Calculated properties

According to r2SCAN+rVV10, rhombohedral graphite (carbon) (space group R-3m) (P = 1.5 GPa) (remark: doubtful: the k-mesh, or the interpolation on it, may be too coarse; without LO-TO splitting) has a highest optical phonon frequency at Γ of 1599 cm^-1. When C (diamond, Fd-3m) at ambient pressure is measured, the highest zone-centre phonon is 1331 cm⁻¹ (Raman).

According to PBEsol, VPSe (space group Immm) (on the lattice of NbPSe) (remark: without LO-TO splitting) has a highest optical phonon frequency at Γ of 331 cm^-1.